First-principles data

* L10 NbIr: r²SCAN ΔEf -0.59 eV/atom
* Li2ScTaIr4 (space group R-3m): PBE ΔEf -0.56 eV/atom
* orthorhombic HgAsNI2 (space group Amm2): LDA ΔEf 0.13 eV/atom
* monoclinic Sc4AlGaN6 (space group C2): r²SCAN ΔEf -1.66 eV/atom
* rhombohedral AlGaN2 (space group R-3m): revPBE ΔEf -0.60 eV/atom
* tetragonal Tm2GdMn6Ge6 (space group I4/mmm): PBE+U ΔEf -0.46 eV/atom
* rhombohedral CoNiGe4 (space group R-3m): PBE (remark: doubtful: it includes the strain energy of another functional's geometry) ΔEf -0.16 eV/atom
* cubic Al4SbAs3 (space group P-43m): PET-OMat-S+D3(BJ) (machine-learned potential) ΔEf -0.30 eV/atom
* tetragonal KBiZr2Se6 (space group P4/mmm): PBEsol (remark: doubtful: it includes the strain energy of another functional's geometry) ΔEf -0.87 eV/atom
* orthorhombic Ta3NbC4 (space group Cmmm): BLYP ΔEf -0.66 eV/atom
* rhombohedral barium hexafluoroplumbate (BaPbF6) (space group R-3m): SevenNet-0 (machine-learned potential) ΔEf -2.67 eV/atom
* tetragonal WTa3 (space group P4/mmm): PET-OMat-S (machine-learned potential) ΔEf -0.03 eV/atom
* trigonal Sc2Ge2Te5 (space group P-3m1): revPBE (remark: doubtful: it includes the strain energy of another functional's geometry) ΔEf -0.67 eV/atom
* trigonal CdZnSeTe (space group P3m1): PET-MAD-S 1.6 (machine-learned potential) ΔEf -0.62 eV/atom
* rhombohedral SiGe2N4 (space group R3m): PET-MAD-S 1.6 (machine-learned potential) ΔEf -0.39 eV/atom
* tetragonal Ca3In2 (space group P4/mbm): SevenNet-l3i5 (machine-learned potential) ΔEf -0.40 eV/atom